Calculated properties

r²SCAN+U gives W₂Sb₄O₁₃ (P1) a mass that the first step gives off as O2 of 1.5 %.
DFT-HSE06 gives Ti₃Zn₂O₈ (P3m1) a calculated band gap of 4.63 eV.
DD-r²SCANH with spin-orbit coupling gives melilite-type ZnBa₂Ge₂OS₆ a calculated band gap of 4.13 eV.
DFT-r2SCAN predicts that the (110) face of indium disilicate (In₂Si₂O₇) (C2/m) has a surface energy of 1.00 J/m2.
r²SCAN+rVV10 predicts that ScCsTe₄ (C2/m) has a density of 5.19 g/cm³, an energy above competing phases of 79 meV/atom and a cohesive energy of 3.44 eV/atom.
DFT-r2SCAN gives Ru₄Cu₃O₁₂ (Im3̄) a volume of 10.4 Å³/atom.
r²SCAN+rVV10 predicts that Mo2Te3Se (R3m) has a volume of 24.4 Å³/atom.
r²SCAN+rVV10 predicts that the zinc-blende indium(III) phosphide(100) surface has a surface energy of 1.09 J/m2. In the lab, InP (F-43m) shows a surface energy of 0.86 J/m² ((110) face, fracture surface energy).
DFT-r2SCAN gives W3Si8N14 (P-6m2) a calculated band gap of 0.97 eV.
DFT-r2SCAN predicts that Pd₆PaNa (P4/mmm) has a volume of 16.6 Å³/atom.
DD-r²SCANH with spin-orbit coupling gives InScMgSe₄ (Imma) an excess of the least direct gap over the band gap by DD-r2SCANH of 0.00 eV.
DFT-r2SCAN gives CoMnP (Pnma) a shear modulus of 114 GPa and a Young's modulus of 281 GPa.
r²SCAN+rVV10 predicts that the (121) surface of Ni3B (Pnma) (no spin) has a surface energy of 2.97 J/m2.
DFT-r2SCAN gives the (010) surface of La2NiCu2 (Cmcm) (no spin) a work function of 2.55 eV.
DFT-HSE06 gives AuCu₁₁Sr₃RbO₁₆ (Cm) a calculated band gap of 2.31 eV.
DFT-r2SCAN gives the CuRa₄AsS₃(112̄2) surface (P6₃/mmc) (remark: perhaps lowered by a distortion) a surface energy of 0.64 J/m2.
DFT-r2SCAN gives AlBePTe (R3m) a net moment of 0.00 μB/atom.
DFT-r2SCAN gives Be₄CoSi (P6̄m2) (element: Si) a surface energy of the lowest termination of the easiest face of 0.79 J/m², a work function of the lowest termination of the easiest face of 4.41 eV and a share of Si in the easiest face as seen from above of 41 %.
r²SCAN+rVV10 gives La₂SrO₄ (R3̄m) a bulk modulus of 112 GPa.
DFT-HSE06 predicts that FeSi15H14 (P1) has a calculated band gap of 2.21 eV.
DFT-HSE06 predicts that Hg₂Au (P6₃/mmc) has a calculated band gap of 0.00 eV.
DFT-r2SCAN gives BiCuK₂ (Cmcm) a volume of 34.1 Å³/atom.
DFT-r2SCAN gives VZn₄Mg₁₁S₁₆ (I4/mmm) a bulk modulus of 85 GPa.
DFT-r2SCAN gives AlAu₆Se₂ (P2₁/m) a volume of 20.9 Å³/atom.
DFT-r2SCAN gives Pt₂FeTi (Pmmn) a shear modulus of 78 GPa and a Young's modulus of 209 GPa.
DFT-r2SCAN predicts that Ti₂SrCs₂O₆ (I4/mmm) has a bulk modulus of 53 GPa.
DFT-r2SCAN predicts that Pd₃Se (Cmcm) has a density of 9.89 g/cm³, an energy above competing phases of 21 meV/atom and a states at Fermi level of 0.26 per eV per atom.
r²SCAN+rVV10 predicts that Na3As (P63/mmc) has an energy of formation of -0.54 eV/atom. Experimentally, it has a formation enthalpy of -205 kJ/mol (single crystal, 298.15 K).
DFT-r2SCAN gives the (110) surface of Cu2Mo4O13 (P-1) an ionization energy of 6.56 eV.
G0W0 with spin-orbit coupling gives Al₃GaTe₆ (P1) a calculated band gap of 1.95 eV.
r²SCAN+rVV10 gives RbAl7O2N6 (Cmc21) an energy of formation of -1.91 eV/atom.
r²SCAN+rVV10 predicts that AuPdLaBa (Pmmn) has a bulk modulus of 46 GPa.